First-principles data

Q: What does GGA-PBEsol give for LaYPt2 [#38] (remark: without LO-TO splitting)?
A: The top optical phonon is 154 cm⁻¹.

Q: What does GGA-PBEsol give for the (110) surface of TiRuRhZn [F-43m] (10.6 Å film)?
A: The surface energy is 2.21 J/m².

Q: What does r²SCAN give for a Te atom occupying a Bi lattice site (Te_Bi) in Cs2AuBi [#63] (1 in 8)?
A: The substitution energy is -0.39 eV.

Q: What does LDA give for the (100) surface of NiTi [P21/m] (8.4 Å film)?
A: The work function is 3.44 eV.

Q: What does GGA-PBEsol give for a neutral Cu-on-Pt antisite defect (Cu_Pt) in Pt2CuIn [#139] (32-atom cell, from the pure elements)?
A: The defect formation energy is 0.64 eV.

Task: estimate the LDA result for Pd3Ni(0001) [#194] (6.6 Å film).
Answer: work function 5.54 eV

Q: What does GGA-PBEsol give for Ba3Lu2O6 [#139]?
A: The volume is 17.6 Å³ per atom.

Task: estimate the TM result for TaNbNi2Si2 [Pmn21] (remark: doubtful: it includes the strain energy of another functional's geometry).
Answer: energy of mixing from NbNiSi and TaNiSi in the Pnma structure -1.174 meV/atom

Q: What does HISS give for F substituting for O (site 2 of 4) in WTi2IrO8 [Cmm2] (12.5% F)?
A: The density of states within about 0.4 eV of the Fermi level is 0.180 states/eV per atom.

Q: What does HSE give for Y2Au(010) [#62] (14.7 Å film)?
A: The density of states within about 0.2 eV of the Fermi level is 0.812 states/eV per atom.

Q: What does r2SCAN+D3(BJ)-ATM give for a neutral Se vacancy defect (Vac_Se) (next to 1 Ag, 2 Bi and 3 Sr) in SrAgBiSe3 [#11] (24-atom cell)?
A: The calculated widest gap near the Fermi level is 1.369 eV and the calculated gap between filled and empty levels is 1.369 eV.

Q: What does rVV10 give for a 2D sheet of CoTeI [#59] (2 layers)?
A: The cleavage energy is 0.42 J/m².

Task: estimate the HSE result for IrF3(11-20) [#167] (7.4 Å film).
Answer: ionization potential 7.85 eV

Q: What does PET-MAD-S 1.6 (machine-learned potential) give for Hf5NbN6 [#155]?
A: The elastic constant C44 is 163.5 GPa and the Poisson's ratio (Hill average) is 0.179.

Task: estimate the r²SCAN result for Heusler ThAu2In.
Answer: calculated band gap 0.00 eV

Task: estimate the HISS+SOC result for Sn4OF6(010) [#19] (10.7 Å film).
Answer: ionization potential 6.57 eV

Q: What does r²SCAN give for a neutral Zr vacancy (next to 1 La and 11 Zr) in LaZr8 [I4/mmm] (27-atom cell, Zr-rich)?
A: The defect formation energy is 1.39 eV.

Q: What does PET-MAD-S 1.6 (machine-learned potential) give for a neutral Al vacancy defect (Vac_Al) in Ti2MnPt2PdAl2 [#115] (32-atom cell, from the pure elements) (remark: doubtful: it relaxed to a cell whose proportions differ from the given one's by over 8%)?
A: The defect formation energy is 2.69 eV.

Task: estimate the GGA-PBEsol result for Zr2Ti3VN8 [#8].
Answer: energy of formation -1.56 eV per atom

Task: estimate the r²SCAN result for HfZr5RuS [#1].
Answer: mean distance from Hf to its nearest neighbour 2.427 Å

Task: estimate the WC result for a neutral As vacancy in Y3AsTe2 [P-3m1] (54-atom cell, from the pure elements) (remark: doubtful: it includes the strain energy of another functional's geometry).
Answer: defect formation energy 4.34 eV

Q: What does TM give for Pd5Sn [#155]?
A: The density of states within about 0.4 eV of the Fermi level is 0.748 states/eV per atom.

Task: estimate the HSE result for Sc4O [#64].
Answer: density of states within about 0.2 eV of the Fermi level 1.154 states/eV per atom

Q: What does GGA-PBEsol give for Rh2O3(II)-type Ga2O3(100) (11.0 Å film)?
A: The ionization potential is 6.61 eV.